Calculated properties

YLa3Te6 in R3, no. 146 | r2SCAN+rVV10 | net magnetic moment μ 0.0 μB/atom
GaMnO3 in C2/m, no. 12 | DFT-r2SCAN | E_f -2.0 eV atom⁻¹
Cu5InSi2Se8 in P1 | r2SCANh | volume 22 Å³/atom
Cs3AsSe3 in P2_13, no. 198 | HSE06+D3 | calculated E_g 2.9 eV
K15N16O16ClF32 in P1 | r2SCANh | calculated minimum direct band gap 3.53 eV | volumetric mass density 2.23 g/cc | formation energy with respect to competing phases 13 meV per atom
MgMn3Mo4O16 in P2 | r2SCAN+U | maximum atomic magnetic moment μ_max 4.11 μ_B | saturation magnetization 0.21 T | min(E_non-FM) − E_FM -5 meV per magnetic atom
SnHfO4 in Cmmm, no. 65 | G0W0 from r2SCAN (with r2SCAN's spin-orbit coupling added) | calculated lowest direct energy gap at the G0W0 level including spin–orbit interaction 4.66 eV | calculated offset of the smallest direct gap above the band gap in G0W0 with SOC 0.00 eV
Pd3Pt3SiBi2 in P-62m, no. 189 | DFT (LDA) | E_f -0.3 eV atom⁻¹
Rh2Ce2O7 in Fd-3m, no. 227 | DFT-HSE06 | calculated E_g 1.6 eV
Bi4Ca12K3Se3Br9 in Pm-3n, no. 223 | DFT-r2SCAN | calculated minimum direct band gap 1.88 eV
In3Rh2Sb in Pn-3m, no. 224 | DFT-r2SCAN | volumetric mass density 8.83 g/cc | formation energy with respect to competing phases 17 meV per atom | energy of cohesion 3.88 eV atom⁻¹ | density of states at the Fermi level 0.35 per eV per atom
Al3YN4 in Pmc2_1, no. 26 | DFT-r2SCAN | net magnetic moment μ 0.0 μB/atom